When La8RhIn2 (C2/m) is calculated with r²SCAN, the enthalpy of formation is -0.4 eV/atom.

When CrRhTiO6 (P42nm) is calculated with r²SCAN+U, the 2p orbital population per O atom (occupied states) is 4.8 and the occupied O 2p band center relative to the Fermi level is -3.70 eV.

When MnNi3 (R-3m) is calculated with r²SCAN, the plasma frequency is 4.79 eV, the rms band velocity at the Fermi level is 3.88 ×10⁵ m/s, the ρ0 × λ is 11.1 ×10⁻¹⁶ Ω m², the minimum unscreened plasma frequency is 4.09 eV, the ħω_p (max) is 5.10 eV and the product of bulk resistivity and mean free path (ρ0λ) along the optimal axis is 10.2 ×10⁻¹⁶ Ω m².

We ran r²SCAN+U on Na2UBr6 (#164) and found that its Bader volume averaged over Na sites is 9.8 Å³, its Bader volume averaged over U sites is 20.3 Å³ and its Bader volume averaged over Br sites is 42.3 Å³.

We ran r²SCAN on Ru2ZrIn (#123) and found that its 5p orbital population per In atom (occupied states) is 2.2 and its occupied In 5p band center relative to the Fermi level is -3.02 eV.

When NiCuBi2 (#164) is calculated with r²SCAN, the density of states at the Fermi level is 0.39 per eV per atom.

We ran r²SCAN on La6YAl2 (#12) and found that its total magnetic moment per atom is 0.0 μB/atom.

When PtTi3N2 (P63/mmc) is calculated with r²SCAN, the Bader volume averaged over Pt sites is 22.2 Å³, the Bader volume averaged over Ti sites is 8.5 Å³ and the Bader volume averaged over N sites is 11.2 Å³.

We ran HSE on Li4TbDy3Te8 (#166) (remark: 4f levels left out) and found that its calculated band gap including spin-orbit coupling is 1.23 eV.

We ran r²SCAN on AgIrSbO6 (P-31c) and found that its calculated band gap including spin-orbit coupling is 0.00 eV.

When C13H13NO2S (P21) is calculated with r²SCAN+rVV10, the Bader volume averaged over C sites is 10.1 Å³, the Bader volume averaged over H sites is 6.0 Å³, the Bader volume averaged over O sites is 15.9 Å³, the Bader volume averaged over N sites is 14.8 Å³ and the Bader volume averaged over S sites is 26.9 Å³.

When Rb2WBr6 (#12) is calculated with r²SCAN+U+rVV10, the average spin moment ms per W site including the moments it induces is 2 Bohr magnetons.